First-principles data

| formula | symmetry | method | result |
|---|---|---|---|
| InPtMg | F-43m, No. 216 | SOGGA | elastic stiffness constant C44 23.07 GPa; direction-averaged Drude plasma frequency 7.162 eV; ρ0λ averaged over transport directions 9.636 10⁻¹⁶ Ω m²; isotropic Poisson ratio (VRH) 0.382; polycrystalline P-wave velocity 3.779 km/s; transverse elastic wave velocity in the polycrystal 1.649 km/s |
| Zn2BeCdO4 | I-42m, No. 121 | SevenNet-l3i5 (machine-learned potential) | elastic stiffness constant C44 73.74 GPa; isotropic Poisson ratio (VRH) 0.345; polycrystalline P-wave velocity 5.912 km/s; transverse elastic wave velocity in the polycrystal 2.877 km/s; elastic Debye temperature θD 425.4 K |
| La6TeS12 | R-3, No. 148 | r²SCAN | elastic stiffness constant C44 19.04 GPa; isotropic Poisson ratio (VRH) 0.353; polycrystalline P-wave velocity 4.444 km/s; transverse elastic wave velocity in the polycrystal 2.119 km/s; elastic Debye temperature θD 235.6 K |
| AlIrBe4 | F-43m, No. 216 | PBEsol | elastic stiffness constant C44 169.0 GPa; isotropic Poisson ratio (VRH) 0.148; polycrystalline P-wave velocity 7.492 km/s; transverse elastic wave velocity in the polycrystal 4.816 km/s; elastic Debye temperature θD 746.8 K |
| LiAg4H5 | I4/m | SevenNet-l3i5 (machine-learned potential) | elastic stiffness constant C44 24.11 GPa; isotropic Poisson ratio (VRH) 0.408; polycrystalline P-wave velocity 3.660 km/s; transverse elastic wave velocity in the polycrystal 1.444 km/s; elastic Debye temperature θD 220.6 K |
| LiNaKP | R3m, No. 160 | MACE-MPA-0 (machine-learned potential) | elastic stiffness constant C44 7.56 GPa; isotropic Poisson ratio (VRH) 0.253; polycrystalline P-wave velocity 4.796 km/s; transverse elastic wave velocity in the polycrystal 2.757 km/s; elastic Debye temperature θD 305.2 K |
| SnSc4C2Se | P-6m2, No. 187 | MACE-MPA-0 (machine-learned potential) | elastic stiffness constant C44 60.64 GPa; isotropic Poisson ratio (VRH) 0.210; polycrystalline P-wave velocity 6.153 km/s; transverse elastic wave velocity in the polycrystal 3.729 km/s; elastic Debye temperature θD 473.6 K |
| Al5Ga2P4Sb3 | R3m, No. 160 | PBEsol | elastic stiffness constant C44 31.58 GPa; isotropic Poisson ratio (VRH) 0.272; calculated Vickers hardness (empirical relation) 5.443 GPa; polycrystalline P-wave velocity 5.502 km/s; transverse elastic wave velocity in the polycrystal 3.079 km/s; elastic Debye temperature θD 354.6 K |
| CoNbSi | F-43m, No. 216 | AM05 | elastic stiffness constant C44 113.9 GPa; isotropic Poisson ratio (VRH) 0.266; polycrystalline P-wave velocity 7.237 km/s; transverse elastic wave velocity in the polycrystal 4.085 km/s; elastic Debye temperature θD 556.5 K |
| Hg7S2Se2Te3 | R3m, No. 160 | PET-OMat-S+D3(BJ) (machine-learned potential) | elastic stiffness constant C44 10.84 GPa; isotropic Poisson ratio (VRH) 0.370; polycrystalline P-wave velocity 2.806 km/s; transverse elastic wave velocity in the polycrystal 1.273 km/s; elastic Debye temperature θD 136.2 K |
| MgCaNa2As2 | P-4m2, No. 115 | PET-OMat-S (machine-learned potential) | elastic stiffness constant C44 3.79 GPa; isotropic Poisson ratio (VRH) 0.337; polycrystalline P-wave velocity 3.851 km/s; transverse elastic wave velocity in the polycrystal 1.911 km/s; elastic Debye temperature θD 213.8 K |
| ZnNbSc2 | P4/mmm, No. 123 | PET-MAD-S 1.6 (machine-learned potential) | elastic stiffness constant C44 63.32 GPa; isotropic Poisson ratio (VRH) 0.318; polycrystalline P-wave velocity 4.942 km/s; transverse elastic wave velocity in the polycrystal 2.551 km/s; elastic Debye temperature θD 315.6 K |
| CsNaMg2Sb2 | P4mm | PET-OMat-S (machine-learned potential) | elastic stiffness constant C44 4.72 GPa; isotropic Poisson ratio (VRH) 0.251; polycrystalline P-wave velocity 2.729 km/s; transverse elastic wave velocity in the polycrystal 1.574 km/s; elastic Debye temperature θD 158.8 K |
| CsScCdI6 | P312 | PET-MAD-S 1.6 (machine-learned potential) | elastic stiffness constant C44 4.75 GPa; isotropic Poisson ratio (VRH) 0.324; polycrystalline P-wave velocity 2.131 km/s; transverse elastic wave velocity in the polycrystal 1.086 km/s; elastic Debye temperature θD 99.65 K |
| Co2IrSi3 | P4/mmm, No. 123 | PET-OMAD-S (machine-learned potential) | elastic stiffness constant C44 78.57 GPa; isotropic Poisson ratio (VRH) 0.397; polycrystalline P-wave velocity 5.703 km/s; transverse elastic wave velocity in the polycrystal 2.357 km/s; elastic Debye temperature θD 353.8 K |
| ZnPd7 | I4/mmm, No. 139 | PET-OMAD-S (machine-learned potential) | elastic stiffness constant C44 79.19 GPa; isotropic Poisson ratio (VRH) 0.381; polycrystalline P-wave velocity 4.604 km/s; transverse elastic wave velocity in the polycrystal 2.022 km/s; elastic Debye temperature θD 279.7 K |
| Pt2CaBaN2 | P-4m2, No. 115 | PET-MAD-S 1.6 (machine-learned potential) | elastic stiffness constant C44 29.56 GPa; isotropic Poisson ratio (VRH) 0.325; polycrystalline P-wave velocity 4.332 km/s; transverse elastic wave velocity in the polycrystal 2.207 km/s; elastic Debye temperature θD 276.5 K |
| Al3Ga2P2As3 | R3m, No. 160 | GFN1-xTB (tight binding) | elastic stiffness constant C44 28.12 GPa; isotropic Poisson ratio (VRH) 0.286; calculated Vickers hardness (empirical relation) 4.915 GPa; polycrystalline P-wave velocity 5.345 km/s; transverse elastic wave velocity in the polycrystal 2.926 km/s; elastic Debye temperature θD 345.9 K |
| HfZrCN | I-4m2, No. 119 | MACE-MPA-0 (machine-learned potential) | elastic stiffness constant C44 174.2 GPa; isotropic Poisson ratio (VRH) 0.226; polycrystalline P-wave velocity 7.277 km/s; transverse elastic wave velocity in the polycrystal 4.331 km/s; elastic Debye temperature θD 618.9 K |
| ZrInSeS | R3m | MACE-MPA-0 (machine-learned potential) | elastic stiffness constant C44 3.73 GPa; isotropic Poisson ratio (VRH) 0.301; polycrystalline P-wave velocity 2.788 km/s; transverse elastic wave velocity in the polycrystal 1.487 km/s; elastic Debye temperature θD 170.4 K |
| Sr2NiAl2Ga | P-6m2 | MACE-MPA-0 (machine-learned potential) | elastic stiffness constant C44 25.56 GPa; isotropic Poisson ratio (VRH) 0.272; polycrystalline P-wave velocity 4.425 km/s; transverse elastic wave velocity in the polycrystal 2.475 km/s; elastic Debye temperature θD 278.6 K |
| Pt3CaB | P4mm, No. 99 | PET-OMAD-S (machine-learned potential) | elastic stiffness constant C44 22.83 GPa; isotropic Poisson ratio (VRH) 0.393; polycrystalline P-wave velocity 4.019 km/s; transverse elastic wave velocity in the polycrystal 1.689 km/s; elastic Debye temperature θD 228.4 K |
| Cu2GaAlO4 | P-6m2 | PET-OMAD-S+D3(BJ) (machine-learned potential) | elastic stiffness constant C44 25.16 GPa; isotropic Poisson ratio (VRH) 0.341; polycrystalline P-wave velocity 6.706 km/s; transverse elastic wave velocity in the polycrystal 3.294 km/s; elastic Debye temperature θD 508.0 K |
| Au4ScY3 | P4/mmm, No. 123 | PET-OMat-S (machine-learned potential) | elastic stiffness constant C44 30.73 GPa; isotropic Poisson ratio (VRH) 0.367; polycrystalline P-wave velocity 3.420 km/s; transverse elastic wave velocity in the polycrystal 1.565 km/s; elastic Debye temperature θD 186.2 K |